{"compound": "LaNpAu4Ge4", "space_group": "Cmmm", "method": "PBEsol+D3(BJ)-ATM", "E_f [eV per atom]": -0.2}
{"compound": "Li2ZnSnSe4", "space_group": "Pc", "system": "Ag substituting for Li (site 1 of 2), 1 in 8", "method": "hybrid DFT (HSE06)", "computed widest band gap in the vicinity of the Fermi level [eV]": 2.352, "computed HOMO-LUMO gap [eV]": 2.352, "observed": "undoped Li2ZnSnSe4 (monoclinic, Pc): band gap 1.87 eV"}
{"compound": "AlPt3", "space_group": "I4/mcm", "system": "substitutional W impurity at the Pt site (W_Pt) (site 1 of 2), substituted fraction x = 1/24", "method": "hybrid DFT (HSE06)", "electronic density of states near the Fermi level (within about 0.4 eV) [states/eV per atom]": 0.362}
{"compound": "Ba3Ca", "space_group": "C2/m", "system": "La substituting for Ca, 1 in 8", "method": "DFT (r2SCAN)", "electronic density of states near the Fermi level (within about 0.4 eV) [states/eV per atom]": 1.733}